First-principles data

1. Ga4PAsSb2 (P3m1), neutral Ga-on-P antisite, 32-atom cell, from the pure elements: PBE+D3 formation energy 1.40 eV
2. ZrTiH2 (zirconium titanium hydride) (#47), neutral interstitial hydrogen (H_i), 32 atoms per supercell, pure elements as reference: DFT (PBEsol) formation energy -0.84 eV
3. Al2O3 (R-3), neutral Al vacancy (site 1 of 3), 70-atom cell, O-rich: DFT (r2SCAN) formation energy 5.15 eV
4. TiTaAlC (titanium tantalum aluminum carbide) (#186), neutral vacancy on the titanium sublattice (V_Ti), 32 atoms per supercell, pure elements as reference: DFT (PBE) formation energy 4.82 eV